{"compound": "ZrAuIn", "space_group": "F-43m", "method": "DFT-HSE06", "calculated direct gap Eg,dir [eV]": 0.902}